Simulation summary

compound; space group; case; method; remark; result
trigonal Ru2Co3Ni; P3m1, no. 156; (11-20) facet, 6.5 Å film; HSE06; -; largest single-site spin moment (m_max) 2.169 Bohr magnetons
orthorhombic SrCaHgAs2; Cmc21, no. 36; -; PBEsol+D3; doubtful: the gap is so narrow that the bands may be inverted; harmonic average of the effective mass of holes over crystal directions 0.088 m_0
rhombohedral Ni3Ag3Sn2; R-3m, no. 166; -; MACE-MPA-0 (machine-learned potential); -; heat of formation -0.01 eV/atom
Li3YAs2; -; (10-10) slab, about 11 Å thick (on the ordered crystal's own axes), with In for the outermost Li; optB86b-vdW; -; work function φ 4.85 eV
tetragonal NbCo3Al2; P4/mmm, no. 123; (101) facet, 10.6 Å film; GGA-PBEsol; -; work function φ 4.18 eV
Mo3Al2C; P4132; P substituting for C, 1 in 4; MS0; -; density of states within about 0.4 eV of the Fermi energy 0.636 states/eV per atom
CaRhZn; Pnma; (110) surface, 11.1 Å film; vdW-DF3-opt1; -; work function φ 3.50 eV
monoclinic Rh2In5; C2/m, no. 12; -; GGA-PBEsol; -; "density of states within about 0.2 eV of the Fermi energy 0.313 states/eV per atom; G_VRH 35.50 GPa; polycrystalline Young's modulus (Hill) 95.03 GPa; isotropic Poisson ratio (VRH) 0.338; longitudinal wave velocity of the polycrystalline aggregate 3.958 km/s; transverse wave speed cT in a polycrystalline solid 1.956 km/s"